With ωB97M-V//ωB97X-D3(BJ), we obtain for gaseous AsHF (name: fluorohydridoarsenic) a As 4p share of the extra electron's orbital in the relaxed anion of 93 %, a F 2p share of the extra electron's orbital in the relaxed anion of 5 % and a root-mean-square radius of the extra electron's orbital in the relaxed anion of 1.8 Å.